Simulation summary

With DFT-r2SCAN, we obtain for Hf4C2BiP (P-6m2) a shear modulus of 90.3 GPa, a Young modulus of 227 GPa, a Poisson's ratio σ of 0.26, a mass density of 12.2 g/cm^3, a bulk modulus of elasticity of 155 GPa and an AU of 0.00.
With DFT-r2SCAN, we obtain for Y4Rh3Ga (Pmm2) an absorption cross section per unit volume of a small sphere in water from 400 to 700 nm of 17 μm²/μm³ and an absorption cross section per unit volume of a small sphere in water from 700 to 1350 nm of 4.4 μm²/μm³.
With r²SCAN+rVV10, we obtain for KLiCdSe2 (P3m1) a mean atomic volume of 25.7 Å³/atom.
With DFT-r2SCAN, we obtain for La4ScMg (P4/mmm) a mean atomic volume of 33.5 Å³/atom.
With DFT-r2SCAN, we obtain for La2PdCu (P2_1/m) a stiffness matrix element C11 of 66.4 GPa, a stiffness matrix element C12 of 53.9 GPa, a stiffness matrix element C13 of 51.1 GPa, a stiffness matrix element C22 of 78.2 GPa, a stiffness matrix element C23 of 46.2 GPa and a stiffness matrix element C33 of 71.3 GPa.
With DFT-r2SCAN, we obtain for Pt4Sb3As (P-6m2) an average Pt Bader charge of -0.61 e, an average Sb Bader charge of 0.75 e and an average As Bader charge of 0.19 e.
With r²SCAN shifted to the HSE06 gap, we obtain for NaAg2PS4 (I-42m) a static refractive index n(0) of 2.29, a high-frequency dielectric constant of 5.26, a real refractive index (589 nm) of 2.42, a birefringence Δn at long wavelengths of 0.019, a birefringence Δn at 589 nm of 0.006 and a Vd of 13.
With DFT-r2SCAN, we obtain for La6AgIn3 (P21/m) a ρ × λ (worst axis) of 43.6 ×10⁻¹⁶ Ω m².
With DFT-r2SCAN, we obtain for BaSrZn10 (Pmmm) a Sr quadrupolar coupling magnitude of 5.86 MHz and a frequency of the uppermost Sr NQR line of 0.892 MHz.
With DFT-r2SCAN, we obtain for Nb5SiAs2 (I4/mcm) a stiffness matrix element C11 of 357 GPa, a stiffness matrix element C12 of 143 GPa, a stiffness matrix element C13 of 125 GPa, a stiffness matrix element C33 of 294 GPa, a stiffness matrix element C44 of 95.1 GPa and a stiffness matrix element C66 of 124 GPa.
Calculations on CoFeAm2O6 (P2_1/c) with r²SCAN+U yield an E_f of -2.42 eV/atom.
Calculations on KAg2AsBr6 (R3) with r²SCAN+rVV10 shifted to the HSE06 gap yield an energy at which direct absorption first reaches 1 per micrometre of 3.16 eV, a computed absorption threshold measured from the band-gap energy of 0.15 eV, an energy at which direct absorption first reaches 10 per micrometre of 3.52 eV, an α at 589 nm (direct transitions only) of 0.00 per μm and an ideal solar cell efficiency for a 0.5 μm thick absorber with direct absorption only of 3.0 %.
With r²SCAN+rVV10, we obtain for Cs4PtP2S8 (P-1) a stiffness matrix element C24 of -2.2 GPa, a stiffness matrix element C25 of 1.8 GPa, a stiffness matrix element C26 of -0.8 GPa, a stiffness matrix element C34 of -6.3 GPa, a stiffness matrix element C35 of 4.3 GPa and a stiffness matrix element C36 of 0.3 GPa.
With DFT-r2SCAN, we obtain for HfCoPdZn (F-43m) a stiffness matrix element C11 of 204 GPa, a stiffness matrix element C12 of 134 GPa and a stiffness matrix element C44 of 80.9 GPa.
With r²SCAN+U, we obtain for MgVSi2O6 (C2/c) a stiffness matrix element C44 of 63.4 GPa, a stiffness matrix element C55 of 65.7 GPa, a stiffness matrix element C66 of 90.9 GPa, a stiffness matrix element C15 of 24.4 GPa, a stiffness matrix element C25 of 2.9 GPa and a stiffness matrix element C35 of 12.6 GPa.
With DFT-HSE06, we obtain for TlCr(SO4)2 (P-3) a computed Eg (direct) of 4.88 eV and a computed energy gap including spin-orbit interaction of 4.83 eV.
Calculations on Na2Ca3HfO6 (C2/m) with DFT-r2SCAN yield an electron DOS effective mass of 0.95 m0, a conduction band effective density of states Nc at 300 K of 2.3e+19 per cm³, an energy of the next conduction band above the lowest one of 0.80 eV, a hole effective mass mp* of 2.2 m0, a density of states effective mass of holes of 2.3 m0 and a Nv at 300 K of 8.7e+19 per cm³.
With r²SCAN+rVV10, we obtain for C19H16N2O2S (P-1) a mean atomic volume of 9.5 Å³/atom.
With DFT-r2SCAN, we obtain for Sc3Fe2Ge4 (P-1) a stiffness matrix element C24 of 3.5 GPa, a stiffness matrix element C25 of 6.1 GPa, a stiffness matrix element C26 of -4.3 GPa, a stiffness matrix element C34 of -23.4 GPa, a stiffness matrix element C35 of -5.5 GPa and a stiffness matrix element C36 of -0.8 GPa.
With DFT-r2SCAN, we obtain for Zr4FeAu (P4/mcc) a maximum sphere-projected spin moment of 1.28 Bohr magnetons.
In experiments on PbZrO3 (Pbam), the refractive index is 2.18 (at 589 nm, middle principal value) and the refractive index is 2.2 (at 589 nm, greatest principal value). Calculations on PbZrO3 (P4mm) with r²SCAN shifted to the HSE06 gap yield a refractive index perpendicular to the c axis at 589 nm of 2.38 and an index of refraction along c at a wavelength of 589 nm of 2.36.
Calculations on LiPbYS3 (C2/m) with DFT-r2SCAN yield an yttrium electric field gradient (Vzz) of -0.85 ×10²¹ V/m² and an EFG asymmetry parameter η at the Y site of 0.69.
Calculations on Pd4PtAu (P4/mmm) with DFT-r2SCAN yield an imaginary dielectric function ε2 (interband only) at 3 eV of 11 and an imaginary dielectric function ε2 (interband only) at 5 eV of 4.7.
With r²SCAN+U, we obtain for CeCo2CmO6 (P2_1) a minimum cobalt–oxygen bond distance d_min of 1.89 Å, a minimum cerium–oxygen bond distance d_min of 2.25 Å and a minimum Cm–O interatomic distance of 2.31 Å.